Simulation summary

With PBEsol, we obtain for a neutral C vacancy (5-fold site) in ScAl3C3 (P63/mmc) (42-atom cell) a calculated maximum bandgap in the neighbourhood of the Fermi energy of 0.537 eV and a calculated gap between the highest occupied and lowest unoccupied levels of 0.000 eV.

With PBE, we obtain for an As-for-O substitution (site 1 of 4) in SrZrNb₂O₈ (C2) (As doping level: 12.5%) a calculated maximum bandgap in the neighbourhood of the Fermi energy of 0.998 eV and a calculated gap between the highest occupied and lowest unoccupied levels of 0.000 eV.

With PBE, we obtain for a Hg-for-Ga substitution in GaAlB₂N₄ (P3m1) (site fraction 1/4) (remark: doubtful) a calculated maximum bandgap in the neighbourhood of the Fermi energy of 2.121 eV.

With HSE06, we obtain for B₂NP (P3m1) a calculated maximum bandgap in the neighbourhood of the Fermi energy of 1.009 eV and a calculated gap between the highest occupied and lowest unoccupied levels of 1.009 eV.

Calculations on Al substituting for Si (site 3 of 5) in PbSi5C6 (P3m1) (1 in 15) with B3LYP (remark: doubtful: the moment doesn't fit the electron count, so bands are partly filled on this k-mesh) yield a calculated maximum bandgap in the neighbourhood of the Fermi energy of 0.945 eV, a calculated gap between the highest occupied and lowest unoccupied levels of 0.000 eV, a total spin magnetic moment of the cell of 0.555 Bohr magnetons and a largest local magnetic moment (spin contribution) of 0.063 Bohr magnetons.

With PBE0@PBE, we obtain for a neutral In-on-Ga antisite defect in a sheet of ordered In₀.₅Ga₀.₅Se (supercell of 32 atoms) a calculated maximum bandgap in the neighbourhood of the Fermi energy of 2.982 eV and a calculated gap between the highest occupied and lowest unoccupied levels of 2.982 eV.

Calculations on a sheet of InGaSeTe with HSE06@PBE yield a calculated maximum bandgap in the neighbourhood of the Fermi energy of 1.164 eV and a calculated gap between the highest occupied and lowest unoccupied levels of 1.164 eV.

Calculations on MgZnO2 (P-4m2) with r2SCANh yield a calculated maximum bandgap in the neighbourhood of the Fermi energy of 3.288 eV and a calculated gap between the highest occupied and lowest unoccupied levels of 3.288 eV. In experiments on Mg0.5Zn0.5O (alloy), the band gap is 4.5 eV (film).